We ran HSE12s on InAs (space group P63/mmc, no. 194) and found that its density of states within about 0.2 eV of the Fermi level is 0.293 states/eV per atom and its mean Fermi velocity is 8.453 10⁵ m/s.
When Ti2Ni2In (space group P4/mbm, no. 127) is calculated with DFT-PBEsol, the formation energy is -0.45 eV/atom.
We ran DFT-PBEsol on NbWCo10 (space group P312, no. 149) (at 3 GPa) and found that its volume is 11.0 Å³/atom.
We ran DFT-PBEsol on Mg3Hg3S4Se2 (space group P3m1, no. 156) and found that its volume is 25.2 Å³/atom.
We ran rev-vdW-DF2 on PbF4 (space group I-43m, no. 217) (remark: doubtful: two programs disagree under rev-vdW-DF2) and found that its calculated band gap is 0.05 eV.
We ran DFT-r2SCAN on CdZrSi2O7 (space group C2, no. 5) and found that its formation energy is -2.96 eV/atom.
When Sr2Ag2ZrSe4S (space group Cm, no. 8) is calculated with DFT-PBEsol, the formation energy is -1.25 eV/atom.
When MnGa4 (space group Im-3m, no. 229) is calculated with DFT (LDA) (remark: doubtful: it includes the strain energy of another functional's geometry), the formation energy is -0.20 eV/atom.